DFT results

Zn4SeSTe2 in Ama2, orthorhombic; PBEsol+D3 (remark: doubtful: it includes the strain energy of another functional's geometry); heat of formation -0.42 eV/atom
Hf2V in C2/m; PET-OMat-S (machine-learned potential); heat of formation 0.11 eV/atom
RbCrTe2O8 in P-3; DFT-r2SCAN; heat of formation -1.39 eV/atom
NiCo3Ir in Imm2, orthorhombic; MACE-MPA-0 (machine-learned potential); heat of formation 0.05 eV/atom
CdAlZn6Ca8 in Cmmm, orthorhombic; DFT-r2SCAN; heat of formation -0.24 eV/atom
MoReSe4 in Cmmm, orthorhombic; PET-OMat-S (machine-learned potential) (remark: doubtful: it relaxed to a cell whose proportions differ from the given one's by over 8%); heat of formation -0.05 eV/atom
Au3Na2KAsP in Cm, monoclinic, Cm-ordered; DFT-PBEsol; heat of formation -0.41 eV/atom
AlCo2Mn2Ti2Ge in P-4m2, tetragonal; PET-OMat-S (machine-learned potential); heat of formation -0.46 eV/atom
SnHg4Se2Te3 in Imm2, orthorhombic; PET-OMAD-S (machine-learned potential); heat of formation -0.15 eV/atom
NiY in P63/mmc, hexagonal; DFT-PBEsol; heat of formation -0.34 eV/atom
Sn4Au2Pd in R-3m, rhombohedral; DFT-PBEsol; heat of formation -0.28 eV/atom
rhenium ditelluride in P-6m2, hexagonal; r2SCAN+rVV10; heat of formation 0.17 eV/atom
Ag5MgSr in I-4m2, tetragonal; DFT-PBEsol; heat of formation -0.21 eV/atom
dihafnium nitride in P42/mnm, tetragonal; r2SCAN-L; heat of formation -1.33 eV/atom
C10H10F6IN2P in C2/m, monoclinic; SOGGA (remark: doubtful: it includes the strain energy of another functional's geometry); heat of formation -0.67 eV/atom
Sn2CaTe3 in P-3m1, trigonal; DFT (LDA); heat of formation -0.72 eV/atom